Simulation summary

* monoclinic Ba2SiSe4 [P21/m], start: r²SCAN: GW (G₀W₀@r²SCAN) computed band gap 3.98 eV
* Be8Cd8Sn16AsP31 [P1]: r²SCANh computed band gap 1.66 eV